Formula	Symmetry	System	Method	Electron effective mass [m_e]
LiLaSb2O7	I-4m2	-3% biaxial strain in the (001) plane	SCAN	0.30